When the (0001) surface of HfZr7 [P-6m2] is calculated with r2SCAN, the surface energy γ is 1.78 J/m². When a (11-20)-oriented surface of tellurium trioxide [R-3c] is calculated with r²SCAN+rVV10, the surface energy γ is 1.63 J/m². We ran r2SCAN on the (10-11) surface of CaZn5 [P6/mmm] and found that its surface energy γ is 1.14 J/m². When a (1 0 0)-oriented surface of sulvanite-type copper tantalum selenide is calculated with r²SCAN+rVV10 (remark: may be polar), the surface energy γ is 0.78 J/m². We ran r²SCAN+rVV10 on a (1 0 -2)-oriented surface of RhPt3Sb8 [P2/m] and found that its surface energy γ is 1.26 J/m². We ran r2SCAN on the (211) surface of Ca3Cu4Zn4 [I-43m] and found that its surface energy γ is 1.07 J/m². We ran r²SCAN+rVV10 on a (0001)-oriented surface of YSb3Te6 [R3m] and found that its surface energy γ is 0.18 J/m². We ran r²SCAN+rVV10 on a (1 0 0)-oriented surface of Y2MoTe3O12 [Pnma] and found that its surface energy γ is 0.32 J/m². When a (0 0 1)-oriented surface of sodium dihydrogen phosphide [C2/c] is calculated with r²SCAN+rVV10, the surface energy γ is 0.24 J/m². We ran r²SCAN+rVV10 on a (1 0 1)-oriented surface of AgMg2GaTe4 [I-42m] and found that its surface energy γ is 0.51 J/m². We ran r2SCAN on a (21-30)-oriented surface of BaCeN2 [P6_3/mmc] and found that its surface energy γ is 0.75 J/m². We ran r2SCAN on a (1 0 0)-oriented surface of Y3Sb5O12 [I-43m] and found that its surface energy γ is 0.97 J/m². We ran r2SCAN on a (1 0 1)-oriented surface of lithium triniobate [P2_1/c] and found that its surface energy γ is 0.87 J/m². We ran r2SCAN on a (0 1 3)-oriented surface of ScReAl [Imma] and found that its surface energy γ is 2.05 J/m². We ran PBEsol on a (0 1 3)-oriented surface of Ag3Au2Sn [Fddd] and found that its surface energy γ is 0.83 J/m². We ran r2SCAN on a (10-10)-oriented surface of ordered Ga0.875Al0.125N [P3m1] and found that its surface energy γ is 1.89 J/m². We ran r2SCAN on a (10-10)-oriented surface of Sc2MoO6 [P321] and found that its surface energy γ is 1.07 J/m². When a (1 1 1)-oriented surface of MgRhSb [F-43m] is calculated with r2SCAN, the surface energy γ is 0.98 J/m². When a (11-22)-oriented surface of Ti5Sn3O [P6_3/mcm] is calculated with r2SCAN, the surface energy γ is 1.33 J/m². When a (1 2 1)-oriented surface of Sc2Ge3 [Immm] is calculated with r2SCAN, the surface energy γ is 0.93 J/m². We ran r2SCAN on the (11-23) surface of Ti6O [P-31c] and found that its surface energy γ is 2.23 J/m². When a (0001)-oriented surface of DyZn5 [P6/mmm] is calculated with r2SCAN, the surface energy γ is 1.32 J/m². We ran r2SCAN on a (1 0 1)-oriented surface of TiTa4Nb4 [I4/mmm] and found that its surface energy γ is 2.46 J/m². We ran r2SCAN on the (111) surface of La2Be2O5 [C2/c] and found that its surface energy γ is 1.17 J/m². When a (1 1 3)-oriented surface of ZrW7 [P4/mmm] is calculated with r2SCAN, the surface energy γ is 3.38 J/m². We ran r2SCAN on a (1 0 2)-oriented surface of AgInTeS [I2_12_12_1] and found that its surface energy γ is 0.33 J/m². We ran PBEsol on a (10-10)-oriented surface of Ni3InGa2 [P6/mmm] (no spin) and found that its surface energy γ is 1.58 J/m². We ran r2SCAN on a (2 0 -1)-oriented surface of lead sesquioxide [P2_1/c] and found that its surface energy γ is 0.51 J/m². We ran r²SCAN+rVV10 on a (1 0 0)-oriented surface of RbIF4 [I4/mcm] and found that its surface energy γ is 0.20 J/m². When a (1 0 4)-oriented surface of ZrNi2Si2 [I4/mmm] (no spin) is calculated with r2SCAN, the surface energy γ is 1.98 J/m². When the (010) surface of Cd3MnTe4 [Pmm2] is calculated with r2SCAN, the surface energy γ is 0.27 J/m². When a (0 0 1)-oriented surface of FeRh6B3 [Cm] is calculated with r2SCAN, the surface energy γ is 2.18 J/m².